Calculated properties

Task: estimate the DFT-LDA result for zinc-blende SiGe in F-43m (+1% biaxial strain in the (001) plane, other dimensions held).
Answer: hole conductivity effective mass (directional harmonic mean) 0.158 m_0, energy difference ΔE with respect to the unstrained lattice 2.563 meV atom⁻¹ and average in-plane stress (σxx + σyy)/2 (tensile > 0) 1.948 GPa

Task: estimate the mBJ result for sodium selenide in Fm-3m (on the lattice of Na2S).
Answer: hole conductivity effective mass (directional harmonic mean) 1.367 m_0

Q: What does optB86b-vdW give for InGaN2 in R-3m (remark: doubtful)?
A: The hole conductivity effective mass (directional harmonic mean) is 0.615 m_0.

Task: estimate the r²SCAN+D3(BJ) result for wurtzite AlN in P63mc (+1.5% uniaxial strain along [1-100]).
Answer: hole conductivity effective mass (directional harmonic mean) 0.691 m_0

Task: estimate the GGA-PBEsol result for Zn2CdSe2Te in P3m1.
Answer: hole conductivity effective mass (directional harmonic mean) 0.172 m_0, arithmetic mean of the Voigt and Reuss shear moduli 21.26 GPa, Young's modulus E in the Hill approximation 56.44 GPa, stiffness matrix element C11 87.09 GPa and stiffness matrix element C12 38.75 GPa

Task: estimate the GGA-PBEsol result for rock-salt calcium sulfide (-1.5% biaxial strain in the (001) plane).
Answer: hole conductivity effective mass (directional harmonic mean) 0.464 m_0, arithmetic mean of the Voigt and Reuss shear moduli 44.39 GPa, Young's modulus E in the Hill approximation 109.5 GPa, energy difference ΔE with respect to the unstrained lattice 5.180 meV atom⁻¹ and average in-plane stress (σxx + σyy)/2 (tensile > 0) -2.558 GPa

Task: estimate the GGA-PBEsol result for GaBPSb in P3m1.
Answer: hole conductivity effective mass (directional harmonic mean) 0.235 m_0, arithmetic mean of the Voigt and Reuss shear moduli 65.51 GPa, Young's modulus E in the Hill approximation 158.9 GPa, stiffness matrix element C11 193.6 GPa and stiffness matrix element C12 49.29 GPa

Q: What does GGA-PBEsol give for ScAlN2 in P3m1 (-3% biaxial strain in the (0001) plane)?
A: The hole conductivity effective mass (directional harmonic mean) is 2.037 m_0, the arithmetic mean of the Voigt and Reuss shear moduli is 62.33 GPa, the Young's modulus E in the Hill approximation is 168.1 GPa, the stiffness matrix element C11 is 295.5 GPa and the stiffness matrix element C12 is 137.5 GPa.

Q: What does r²SCAN give for 3C-gallium phosphide (+1% biaxial strain in the (001) plane)?
A: The hole conductivity effective mass (directional harmonic mean) is 0.220 m_0, the energy difference ΔE with respect to the unstrained lattice is 1.881 meV atom⁻¹ and the average in-plane stress (σxx + σyy)/2 (tensile > 0) is 1.478 GPa.
As measured, unstrained GaP (cubic, F-43m) has a hole mass of 0.6 m_e.

Q: What does r²SCAN give for löllingite (iron diarsenide) (-3% uniaxial strain along [100]) (remark: doubtful)?
A: The hole conductivity effective mass (directional harmonic mean) is 1.707 m_0.

Task: estimate the GGA-PBE result for zinc-blende aluminum arsenide in F-43m (-3% uniaxial strain along [111], other dimensions held).
Answer: hole conductivity effective mass (directional harmonic mean) 0.240 m_0, energy difference ΔE with respect to the unstrained lattice 9.345 meV atom⁻¹ and σ_uniaxial (tensile > 0) -4.250 GPa

Q: What does GGA-PBE give for wurtzite zinc oxide (+2% biaxial strain in the (0001) plane, other dimensions held)?
A: The hole conductivity effective mass (directional harmonic mean) is 0.370 m_0, the energy difference ΔE with respect to the unstrained lattice is 8.682 meV atom⁻¹ and the average in-plane stress (σxx + σyy)/2 (tensile > 0) is 5.435 GPa.
In experiments on unstrained ZnO (P63mc), the hole mass is 0.59 m_e (overall value).

Q: What does GGA-PBEsol give for GaBNP in P3m1 (-1.5% biaxial strain in the (0001) plane)?
A: The hole conductivity effective mass (directional harmonic mean) is 0.396 m_0, the arithmetic mean of the Voigt and Reuss shear moduli is 123.2 GPa, the Young's modulus E in the Hill approximation is 302.4 GPa, the stiffness matrix element C11 is 384.6 GPa and the stiffness matrix element C12 is 99.83 GPa.

Q: What does rSCAN give for rock-salt rubidium fluoride (remark: doubtful)?
A: The hole conductivity effective mass (directional harmonic mean) is 2.880 m_0.

Q: What does revPBE give for carbon in Fd-3m (+0.8% biaxial strain in the (001) plane)?
A: The hole conductivity effective mass (directional harmonic mean) is 0.337 m_0.
As measured, C (diamond, Fd-3m) has a hole mass of 1.1 m_e (single crystal, 1e+16 carriers per cm³, 300 K, type IIb, p-type, optical).

Q: What does GGA-PBEsol give for beta-cristobalite silica in I-42d (at 2 GPa) (remark: doubtful)?
A: The hole conductivity effective mass (directional harmonic mean) is 6.316 m_0.

Q: What does GGA-PBEsol give for cadmium telluride in Cmc2_1?
A: The hole conductivity effective mass (directional harmonic mean) is 0.164 m_0, the arithmetic mean of the Voigt and Reuss shear moduli is 13.58 GPa, the Young's modulus E in the Hill approximation is 36.73 GPa, the maximum zone-centre phonon frequency ω_max of the modelled cell is 148.1 cm-1, the polycrystalline Poisson's ratio ν (Hill average) is 0.352 and the isotropic aggregate VP is 3.199 km s⁻¹.
In experiments on CdTe (F-43m), the shear modulus is 14.2 GPa. In experiments on CdTe (zincblende, F-43m), the hole mass is 0.75 m_e (300 K), the Young's modulus is 37 GPa, the Poisson's ratio is 0.41 and the longitudinal speed of sound is 3.4 km/s (300 K).

Q: What does MS2 give for AlB3N4 in P-43m?
A: The hole conductivity effective mass (directional harmonic mean) is 0.653 m_0.

Task: estimate the LDA (VWN) result for 2H-SnS2 in P-3m1 (-1% biaxial strain in the (0001) plane).
Answer: hole conductivity effective mass (directional harmonic mean) 0.814 m_0

Task: estimate the r²SCAN result for Sr3Ga3SiGe2H3 in R3.
Answer: hole conductivity effective mass (directional harmonic mean) 0.426 m_0

Task: estimate the GGA-PBEsol result for galena (lead sulfide) (+3% biaxial strain in the (111) plane, other dimensions held) (remark: doubtful: the gap is so narrow that the bands may be inverted).
Answer: hole conductivity effective mass (directional harmonic mean) 0.138 m_0
Measurements on unstrained PbS (Fm-3m) find a hole mass of 0.1 m_e (approximate).

Q: What does WC give for cuprite cuprous oxide?
A: The hole conductivity effective mass (directional harmonic mean) is 0.359 m_0.
When it is measured, the hole mass is 0.58 m_e (cyclotron resonance).

Task: estimate the optB88-vdW result for AlGaN2 in P3m1 (-2.4% biaxial strain in the (0001) plane).
Answer: hole conductivity effective mass (directional harmonic mean) 0.575 m_0, energy difference ΔE with respect to the unstrained lattice 17.55 meV atom⁻¹ and average in-plane stress (σxx + σyy)/2 (tensile > 0) -11.23 GPa

Task: estimate the GFN1-xTB (tight binding) result for copper(I) bromide in P6_3mc (on the lattice of CuCl).
Answer: hole conductivity effective mass (directional harmonic mean) 1.387 m_0
Experimentally, unstrained CuBr (F-43m) has a hole mass of 1.4 m_e.